compound  space group  case  method  remark  result
In6AlSb7  Imm2  neutral Al interstitial, 28-atom cell  HSE06  -  calculated ε(lowest unoccupied) − ε(highest occupied) 0.000 eV
titanite-type CaGe₂O₅  C2/c  Na_Ca, 1-in-4 replacement  HISS  -  calculated ε(lowest unoccupied) − ε(highest occupied) 3.507 eV; M_tot per cell 1 μ_B; maximum local spin moment 0.842 μ_B
tialite (Al₂TiO₅)  -  Fe_Al, 1-in-12 replacement  WC  -  M_tot per cell 5 μ_B; maximum local spin moment 4.008 μ_B
trigonal Cd₂HgSe₂Te  P3m1  -  PET-OMAD-S (machine-learned potential)  -  formation energy per atom -0.39 eV per atom
orthorhombic K₄Cu₂AsSb  Amm2  neutral Kᵢ, 32-atom simulation cell, with respect to the elemental phases  SOGGA  doubtful: it includes the strain energy of another functional's geometry  ΔE_f 1.60 eV
Cu9ZnGa2  P4/mmm  neutral Cu vacancy (site 2 of 4), 48-atom cell  r2SCAN  -  mean density of states in a window of roughly ±0.4 eV centred on E_F 0.284 states/eV per atom
cubic Fr₂PdH₆  Fm3̄m  neutral Hᵢ, 36-atom simulation cell, with respect to the elemental phases  PBEsol  -  ΔE_f 2.17 eV
monoclinic SrYBS₄  P2₁/m  neutral V_S (site 2 of 3), supercell size: 28 atoms  PBE0  doubtful  calculated width of the largest electronic gap close to E_F 2.063 eV
hexagonal Mn₂AsSb (112̄0) surface  P6̄m2  slab thickness = 5.6 Å  r2SCAN  -  average nearest-neighbor distance ⟨d_NN⟩ 2.599 angstrom; distance between the top and bottom atomic planes of the slab 4.314 angstrom; minimum distance between any two atoms 2.535 angstrom
Ti2TaSi6  C222  (001) surface, 6.5 Å film  r2SCAN  -  work function φ 3.93 eV
triclinic Na₄NiTeO₆  P1̄  -  PBEsol+DMFT  -  largest long-lived d-shell local moment in the paramagnetic state 1.883 μ_B; largest instantaneous d-shell magnetic moment 1.916 μ_B
Ni2Co3Ru5  Amm2  -  r2SCAN  doubtful: it includes the strain energy of another functional's geometry  mixing energy relative to NiRu₄ and NiCo₄ in the I4/mmm structure 104.5 meV/atom
CaMgGa2Al  I-4m2  -  HSE06  doubtful: it includes the strain energy of another functional's geometry  formation energy per atom -0.38 eV per atom
tetragonal La₂SbTe₃  P4/nmm  neutral V_Te (site 3 of 3), 24-atom simulation cell, with respect to the elemental phases  PBEsol  doubtful  ΔE_f 2.96 eV
hexagonal Sc₄InC₂S (112̄0) surface  P6̄m2  slab thickness = 5.0 Å  HSE06  -  work function φ 3.31 eV
D019 MoIr₃  -  Lu_Mo, 1-in-6 replacement  vdW-DF-C09  doubtful: it includes the strain energy of another functional's geometry  substitution energy E_sub -1.01 eV